crystal, space group, system, theory, remark, result
MoPt2-type CrNi2, -, "j: 0.88, double counting: fixed, bands: r2scan, kelvin: 600", "r²SCAN+DMFT at 600 K with J = 0.88 eV and a fixed double counting, paramagnetic, with an assumed rate for phonons", -, DMFT resistivity in the paramagnetic state at 600 K 74 μΩ·cm
KBa3Ti4H4O8, P4/mmm, "double counting: following, bands: r2scan, kelvin: 600", "r²SCAN+DMFT at 600 K, paramagnetic, with an assumed rate for phonons", -, DMFT resistivity in the paramagnetic state at 600 K 237 μΩ·cm
VO2, P21/c, "double counting: fixed, bands: r2scan, kelvin: 600", "r²SCAN+DMFT at 600 K with a fixed double counting, paramagnetic, with an assumed rate for phonons", -, DMFT resistivity in the paramagnetic state at 600 K 315 μΩ·cm
LiBa4CrRe2O12, R-3m, "double counting: following, bands: r2scan, kelvin: 600", "r²SCAN+DMFT at 600 K, paramagnetic, with an assumed rate for phonons", with mostly assumed scattering, DMFT resistivity in the paramagnetic state at 600 K 316 μΩ·cm; paramagnetic DMFT Seebeck coefficient at 600 K -27 μV K⁻¹